Calculated properties

With r2SCAN+rVV10, we obtain for a (100) superlattice of rutile TiO2 and GeO2 (7 and 1 cation planes in turn, stress-free, space group P2/m) (remark: not checked against measurements) an average bond length d_av of Ti of 1.952 Å, a shortest bond distance involving titanium of 1.922 Å, an ECoN(Ti) of 6, a maximum deviation of titanium from its ideal crystallographic position of 0.07 Å, an average bond length d_av of Ge of 1.905 Å and a shortest bond distance involving germanium of 1.888 Å. With r2SCAN+rVV10, we obtain for (Al, F) co-doped anatase TiO₂ (1 Al_Ti + 1 F_O in 16 f.u.) (lowest arrangement found, stress-free, space group Pm) (remark: not checked against measurements) an average bond length d_av of Ti of 1.941 Å, a shortest bond distance involving titanium of 1.798 Å, an ECoN(Ti) of 5.9, a maximum deviation of titanium from its ideal crystallographic position of 0.17 Å, an average bond length d_av of Al of 1.887 Å and a shortest bond distance involving aluminum of 1.854 Å. Calculations on a (100) superlattice of rutile TiO2 and GeO2 (2 and 2 cation planes in turn, stress-free, space group Pmn21) with r2SCAN+rVV10 (remark: not checked against measurements) yield an average bond length d_av of Ti of 1.944 Å, a shortest bond distance involving titanium of 1.910 Å, an ECoN(Ti) of 5.9, a maximum deviation of titanium from its ideal crystallographic position of 0.06 Å, an average bond length d_av of Ge of 1.896 Å and a shortest bond distance involving germanium of 1.889 Å. With r2SCAN+rVV10, we obtain for rutile TiO2 ((100) film clamped to the lattice of RhO2, space group Pnn2) (remark: not checked against measurements) an average bond length d_av of Ti of 1.950 Å, a shortest bond distance involving titanium of 1.883 Å, an ECoN(Ti) of 5.6, a maximum deviation of titanium from its ideal crystallographic position of 0.14 Å and a maximum deviation of oxygen from its ideal crystallographic position of 0.03 Å. Calculations on TiO₂ in its rutile form ((001) film strained 25% of the way to the lattice of IrO2, space group P42/mnm) with r2SCAN+rVV10 (remark: not checked against measurements) yield an average bond length d_av of Ti of 1.950 Å, a shortest bond distance involving titanium of 1.946 Å, an ECoN(Ti) of 6, a maximum deviation of titanium from its ideal crystallographic position of 0.00 Å and a maximum deviation of oxygen from its ideal crystallographic position of 0.01 Å. With r2SCAN+rVV10, we obtain for (La, H) co-doped rutile TiO₂ (2 Ti-site La and 2 interstitial H in 8 f.u.) (lowest arrangement found, stress-free, space group P-1) (remark: not checked against measurements; the rutile cell is probably only metastable; the rutile cell is partly reconstructed) an average bond length d_av of Ti of 1.928 Å, a shortest bond distance involving titanium of 1.824 Å, an ECoN(Ti) of 5.3, a maximum deviation of titanium from its ideal crystallographic position of 0.76 Å, an average bond length d_av of La of 2.372 Å and a shortest bond distance involving lanthanum of 2.318 Å. With r2SCAN+rVV10, we obtain for rutile TiO2 with 2 Lu for Ti and 1 O vacancy in 8 formula units (lowest arrangement found, stress-free, space group Imm2) (remark: not checked against measurements) an average bond length d_av of Ti of 1.909 Å, a shortest bond distance involving titanium of 1.764 Å, an ECoN(Ti) of 5, a maximum deviation of titanium from its ideal crystallographic position of 0.43 Å, an average bond length d_av of Lu of 2.177 Å and a shortest bond distance involving lutetium of 2.149 Å. With r2SCAN+rVV10, we obtain for (Ba, H) co-doped rutile TiO₂ (1 Ti-site Ba and 2 interstitial H in 8 f.u.) (lowest arrangement found, stress-free, space group Cm) (remark: not checked against measurements; the rutile cell is partly reconstructed) an average bond length d_av of Ti of 1.924 Å, a shortest bond distance involving titanium of 1.806 Å, an ECoN(Ti) of 5.2, a maximum deviation of titanium from its ideal crystallographic position of 0.64 Å, an average bond length d_av of Ba of 2.547 Å and a shortest bond distance involving barium of 2.408 Å. With r2SCAN+rVV10, we obtain for rutile TiO2 with 6 Sn for Ti in 8 formula units (one quasi-random cell, stress-free, space group Cm) (remark: not checked against measurements) an average bond length d_av of Ti of 1.975 Å, a shortest bond distance involving titanium of 1.920 Å, an ECoN(Ti) of 5.9, a maximum deviation of titanium from its ideal crystallographic position of 0.06 Å, an average bond length d_av of Sn of 2.055 Å and a shortest bond distance involving tin of 2.026 Å. With r2SCAN+rVV10, we obtain for an anatase TiO₂ supercell of 8 formula units with 1 Ti replaced by Ca and 1 O vacancy (lowest arrangement found, stress-free, space group Cm) (remark: not checked against measurements; the anatase cell is probably only metastable) an average bond length d_av of Ti of 1.919 Å, an ECoN(Ti) of 5.4, an average bond length d_av of Ca of 2.270 Å and an ECoN(Ca) of 5.2. With r2SCAN+rVV10, we obtain for (Er, F) co-doped anatase TiO₂ (1 Er_Ti + 1 F_O in 8 f.u.) (lowest arrangement found, stress-free, space group Cmm2) (remark: not checked against measurements) an average bond length d_av of Ti of 1.937 Å, an ECoN(Ti) of 5.8, an average bond length d_av of Er of 2.194 Å and an ECoN(Er) of 5.8. Calculations on TiO₂ in its rutile form ((101) film strained 50% of the way to the lattice of WO2, space group P1) with r2SCAN+rVV10 (remark: not checked against measurements; its symmetry isn't settled) yield an average bond length d_av of Ti of 1.958 Å, a shortest bond distance involving titanium of 1.879 Å, an ECoN(Ti) of 5.7, a maximum deviation of titanium from its ideal crystallographic position of 0.12 Å and a maximum deviation of oxygen from its ideal crystallographic position of 0.04 Å. With r2SCAN+rVV10, we obtain for (La, Al) co-substituted perovskite CaTiO₃ (6 La on Ca sites and 6 Al on Ti sites per 8 formula units) (one quasi-random cell, stress-free, space group Amm2) (remark: not checked against measurements) an average bond length d_av of Ti of 1.932 Å, a shortest bond distance involving titanium of 1.888 Å, an ECoN(Ti) of 5.9, a maximum deviation of titanium from its ideal crystallographic position of 0.08 Å and a maximum deviation of oxygen from its ideal crystallographic position of 0.42 Å. With r2SCAN+rVV10, we obtain for rutile TiO2 with 2 Dy for Ti and 1 O vacancy in 16 formula units (lowest arrangement found, stress-free, space group P1) (remark: not checked against measurements; the rutile cell is partly reconstructed; the rutile cell can't hold a distortion that may lower it) an average bond length d_av of Ti of 1.930 Å, a shortest bond distance involving titanium of 1.760 Å, an ECoN(Ti) of 5.3, a maximum deviation of titanium from its ideal crystallographic position of 0.49 Å, an average bond length d_av of Dy of 2.233 Å and a shortest bond distance involving dysprosium of 2.157 Å. Calculations on anatase TiO2 with 1 Dy for Ti and 1 Ta for Ti in 8 formula units (lowest arrangement found, stress-free, space group P1) with r2SCAN+rVV10 (remark: not checked against measurements) yield an average bond length d_av of Ti of 1.939 Å, an ECoN(Ti) of 5.7, an average bond length d_av of Dy of 2.213 Å, an ECoN(Dy) of 5.8, an average bond length d_av of Ta of 1.972 Å and an ECoN(Ta) of 5.9. With r2SCAN+rVV10, we obtain for α-PbO2-type TiO2 with 1 Ba for Ti and 1 O vacancy in 12 formula units (lowest arrangement found, stress-free, space group P1) (remark: not checked against measurements; the α-PbO2-type cell is probably only metastable; the α-PbO2-type cell is partly reconstructed; the α-PbO2-type cell's phonons weren't tested) an average bond length d_av of Ti of 1.915 Å, an ECoN(Ti) of 5, an average bond length d_av of Ba of 2.671 Å and an ECoN(Ba) of 8. Calculations on anatase TiO2 with 1 Al for Ti and 1 V for Ti in 16 formula units (lowest arrangement found, stress-free, space group P1) with r2SCAN+rVV10 (remark: not checked against measurements) yield an average bond length d_av of Ti of 1.941 Å, an ECoN(Ti) of 5.9, an average bond length d_av of V of 1.839 Å, an ECoN(V) of 5.3, an average bond length d_av of Al of 1.912 Å and an ECoN(Al) of 5.9. Calculations on brookite TiO2 with 1 Al for Ti and 1 Sb for Ti in 8 formula units (lowest arrangement found, stress-free, space group P1) with r2SCAN+rVV10 (remark: not checked against measurements; the brookite cell's phonons weren't tested) yield an average bond length d_av of Ti of 1.943 Å, an ECoN(Ti) of 5.7, an average bond length d_av of Al of 1.904 Å, an ECoN(Al) of 6, an average bond length d_av of Sb of 1.976 Å and an ECoN(Sb) of 6. Calculations on rutile TiO2 with 1 Sc for Ti and 1 V for Ti in 8 formula units (lowest arrangement found, stress-free, space group P1) with r2SCAN+rVV10 (remark: not checked against measurements) yield an average bond length d_av of Ti of 1.940 Å, a shortest bond distance involving titanium of 1.820 Å, an ECoN(Ti) of 5.5, a maximum deviation of titanium from its ideal crystallographic position of 0.19 Å, an average bond length d_av of V of 1.790 Å and a shortest bond distance involving vanadium of 1.720 Å. With r2SCAN+rVV10, we obtain for (In, F) co-doped anatase TiO₂ (2 In_Ti + 2 F_O in 8 f.u.) (lowest arrangement found, stress-free, space group P-421m) (remark: not checked against measurements) an average bond length d_av of Ti of 1.939 Å, a shortest bond distance involving titanium of 1.847 Å, an ECoN(Ti) of 5.9, a maximum deviation of titanium from its ideal crystallographic position of 0.21 Å, an average bond length d_av of In of 2.104 Å and a shortest bond distance involving indium of 2.047 Å. Calculations on an anatase TiO₂ supercell of 12 formula units with 2 Ti replaced by Sc and 1 O vacancy (lowest arrangement found, stress-free, space group P1) with r2SCAN+rVV10 (remark: not checked against measurements) yield an average bond length d_av of Ti of 1.919 Å, a shortest bond distance involving titanium of 1.774 Å, an ECoN(Ti) of 5.4, a maximum deviation of titanium from its ideal crystallographic position of 0.32 Å, an average bond length d_av of Sc of 2.078 Å and a shortest bond distance involving scandium of 1.999 Å. With r2SCAN+rVV10, we obtain for α-PbO2-type TiO2 with 1 La for Ti and 1 Sb for Ti in 8 formula units (lowest arrangement found, stress-free, space group C2) (remark: not checked against measurements; the α-PbO2-type cell is partly reconstructed; the α-PbO2-type cell's phonons weren't tested) an average bond length d_av of Ti of 1.954 Å, an ECoN(Ti) of 5.5, an average bond length d_av of La of 2.415 Å, an ECoN(La) of 7.3, an average bond length d_av of Sb of 1.988 Å and an ECoN(Sb) of 5.9. With r2SCAN+rVV10, we obtain for α-PbO2-type TiO2 with 1 Nd for Ti and 1 F for O in 8 formula units (lowest arrangement found, stress-free, space group P1) (remark: not checked against measurements; the α-PbO2-type cell is partly reconstructed; the α-PbO2-type cell's phonons weren't tested) an average bond length d_av of Ti of 1.948 Å, an ECoN(Ti) of 5.6, an average bond length d_av of Nd of 2.389 Å and an ECoN(Nd) of 7.2. With r2SCAN+rVV10, we obtain for a (100) superlattice of rutile TiO2 and ZrO2 (2 and 1 cation planes in turn, stress-free, space group Pnn2) (remark: not checked against measurements; the rutile cell can't hold a distortion that may lower it) an average bond length d_av of Ti of 1.947 Å, a shortest bond distance involving titanium of 1.861 Å, an ECoN(Ti) of 5.4, a maximum deviation of titanium from its ideal crystallographic position of 0.18 Å, an average bond length d_av of Zr of 2.079 Å and a shortest bond distance involving zirconium of 2.059 Å. With r2SCAN+rVV10, we obtain for α-PbO₂-type TiO₂ with 1 Ga and 1 Ta both substituting for Ti per 16 formula units (lowest arrangement found, stress-free, space group C2) (remark: not checked against measurements; the α-PbO2-type cell's phonons weren't tested) an average bond length d_av of Ti of 1.940 Å, an ECoN(Ti) of 5.5, an average bond length d_av of Ga of 1.975 Å, an ECoN(Ga) of 5.9, an average bond length d_av of Ta of 1.967 Å and an ECoN(Ta) of 5.7. With r2SCAN+rVV10, we obtain for an anatase TiO₂ supercell of 8 formula units with 2 Ti replaced by B and 1 O vacancy (lowest arrangement found, stress-free, space group P1) (remark: not checked against measurements; the anatase cell is probably only metastable) an average bond length d_av of Ti of 1.917 Å, a shortest bond distance involving titanium of 1.723 Å, an ECoN(Ti) of 5.3, a maximum deviation of titanium from its ideal crystallographic position of 0.32 Å, an average bond length d_av of B of 1.368 Å and a shortest bond distance involving boron of 1.323 Å. Calculations on α-PbO₂-like TiO₂ with Te occupying 1 of the Ti sites in 8 formula units (stress-free, space group P1) with r2SCAN+rVV10 (remark: not checked against measurements; the α-PbO2-type cell's phonons weren't tested) yield an average bond length d_av of Ti of 1.944 Å, an ECoN(Ti) of 5.5, an average bond length d_av of Te of 2.097 Å and an ECoN(Te) of 5.8. Calculations on an anatase TiO₂ supercell of 8 formula units with 2 Ti replaced by La and 1 O vacancy (lowest arrangement found, stress-free, space group P1) with r2SCAN+rVV10 (remark: not checked against measurements; the anatase cell is probably only metastable; the anatase cell is partly reconstructed) yield an average bond length d_av of Ti of 1.880 Å, a shortest bond distance involving titanium of 1.785 Å, an ECoN(Ti) of 4.7, a maximum deviation of titanium from its ideal crystallographic position of 0.98 Å, an average bond length d_av of La of 2.434 Å and a shortest bond distance involving lanthanum of 2.341 Å. With r2SCAN+rVV10, we obtain for a rutile TiO₂ supercell (8 formula units) containing 1 oxygen vacancy and 2 Sc substituting for Ti (lowest arrangement found, (001) film at 0% biaxial strain, space group Imm2) (remark: not checked against measurements) an average bond length d_av of Ti of 1.913 Å, a shortest bond distance involving titanium of 1.762 Å, an ECoN(Ti) of 5.2, a maximum deviation of titanium from its ideal crystallographic position of 0.41 Å, an average bond length d_av of Sc of 2.101 Å and a shortest bond distance involving scandium of 2.078 Å. With r2SCAN+rVV10, we obtain for Y/V co-substituted rutile TiO₂ (1 Y and 1 V per 8 f.u., each replacing one Ti) (lowest arrangement found, stress-free, space group Cm) (remark: not checked against measurements; functionals give different forms of the rutile cell) an average bond length d_av of Ti of 1.921 Å, a shortest bond distance involving titanium of 1.814 Å, an ECoN(Ti) of 5.2, a maximum deviation of titanium from its ideal crystallographic position of 0.36 Å, an average bond length d_av of Y of 2.211 Å and a shortest bond distance involving yttrium of 2.183 Å. With r2SCAN+rVV10, we obtain for anatase-phase TiO₂ with nitrogen substituting for 2 of the oxygen atoms and 1 oxygen vacancy in 16 formula units (lowest arrangement found, stress-free, space group Pm) (remark: not checked against measurements) an average bond length d_av of Ti of 1.937 Å and an ECoN(Ti) of 5.7. With r2SCAN+rVV10, we obtain for the anatase polymorph of TiO₂ with 1 Mg and 1 W incorporated substitutionally at Ti sites for every 8 formula units (lowest arrangement found, stress-free, space group P-42m) (remark: not checked against measurements) an average bond length d_av of Ti of 1.945 Å, an ECoN(Ti) of 5.9, an average bond length d_av of Mg of 2.034 Å, an ECoN(Mg) of 6, an average bond length d_av of W of 1.905 Å and an ECoN(W) of 5.8.